Q: What does MACE-MPA-0 (machine-learned potential) give for Mo4NiGaS8 (F-43m)?
A: The bulk modulus is 131 GPa.

Task: estimate the DFT-LDA result for GeNi2Se4 (Fd-3m).
Answer: bulk modulus 88 GPa

Task: estimate the r2SCAN meta-GGA result for AlBaCa2 (Cmcm) (on the lattice of BaCa2Sn).
Answer: bulk modulus 20 GPa

Q: What does DFT-LDA give for CrAs2 (chromium diarsenide) (P-6m2)?
A: The bulk modulus is 118 GPa.

Task: estimate the MACE-MPA-0 (machine-learned potential) result for ordered Cd0.5Hg0.25Zn0.25S (Pm).
Answer: bulk modulus 52 GPa

Q: What does DFT (PBEsol) give for VW3Zr2 (P4/mmm)?
A: The bulk modulus is 191 GPa.

Task: estimate the PET-OMat-S (machine-learned potential) result for GeInV2 (P4/mmm).
Answer: bulk modulus 98 GPa

Task: estimate the SevenNet-l3i5 (machine-learned potential) result for NiPb4 (P3121).
Answer: bulk modulus 36 GPa

Q: What does MACE-MPA-0 (machine-learned potential) give for CuFeHf2 (P4/mmm)?
A: The bulk modulus is 119 GPa.

Task: estimate the PET-OMat-S (machine-learned potential) result for GaNbO4 (Cmmm).
Answer: bulk modulus 172 GPa

Task: estimate the PET-OMat-S (machine-learned potential) result for Co7W (Fm-3m).
Answer: bulk modulus 187 GPa

Q: What does r2SCAN meta-GGA give for In4MnPd5 (P4/mmm) (on the lattice of Mg4MnPd5)?
A: The bulk modulus is 206 GPa.

Q: What does DFT (PBEsol) give for C6GeSi5 (P-4m2) (on the lattice of SnSi5C6)?
A: The bulk modulus is 174 GPa.

Q: What does PET-OMAD-S (machine-learned potential) give for MgPd2Zr (Cmmm)?
A: The bulk modulus is 96 GPa.

Q: What does SevenNet-l3i5 (machine-learned potential) give for Ni2O8Ti3 (C2/m)?
A: The bulk modulus is 124 GPa.

Q: What does DFT (PBEsol) give for Ni2AlB2 (Cmmm)?
A: The bulk modulus is 210 GPa.